Simulation summary

Task: estimate the r2SCAN+U result for Pb2FeNbO6 [R3].
Answer: formation energy per atom -2.03 eV atom⁻¹

Task: estimate the HSE06 result for PtSiS [Pca21, orthorhombic].
Answer: computed minimum direct band gap 2.41 eV, computed Eg^SOC 1.89 eV, density ρ 8.79 g cm⁻³ and energy relative to competing phases -53 meV/atom